Calculated properties

DFT-PBEsol run on orthorhombic RuCoMnNi (Pmmm) finished: net spin moment = 0.50 μB/atom